RbScO2 (rubidium scandium oxide) (space group I-42d, no. 122) | r2SCAN+D3(BJ) | ΔEf: -2.96 eV atom⁻¹
TiTa2Ru4Al (space group R-3m), (11-20) surface, 10.9 Å film | PET-MAD-S 1.6 (machine-learned potential) | surface formation energy: 2.52 J m-2
Zn3AsBr2I (space group Pm, no. 6), V_Zn⁰ defect (next to 1 As and 3 Br), 28-atom supercell | LDA (remark: doubtful: the moment doesn't fit the electron count, so bands are partly filled on this k-mesh) | total magnetic moment per cell: 1.216 μ_B | maximum site-projected spin moment: 0.317 μ_B
Sc6SbAs3S2 (space group P-1, no. 2), As_Sc⁰ defect (next to 3 As and 3 S), 36-atom supercell | r2SCAN+SOC | mean density of states in a window of roughly ±0.4 eV centred on EF: 0.328 states/eV per atom
NaCuZnSnS4 (space group I-4) | LDA | CBM effective mass: 0.14 m₀
ordered CaAuP0.5Sb0.5 (space group P3m1, no. 156), V_P⁰ defect, 24-atom supercell | r2SCAN | average outward displacement of the defect's nearest neighbors: 0.063 Å | largest displacement magnitude among host-lattice atoms: 0.066 Å
Ta3Mn intermetallic (space group P4/mmm, no. 123), (110) face, 8.8 Å thin film | HISS+SOC | mean density of states in a window of roughly ±0.2 eV centred on EF: 0.709 states/eV per atom
ordered Hf0.5Ti0.5Se1.5Te0.5 (space group P3m1, no. 156), Sb_Te defect, 1 of 4 replaced | r2SCAN+SOC | mean density of states in a window of roughly ±0.4 eV centred on EF: 0.367 states/eV per atom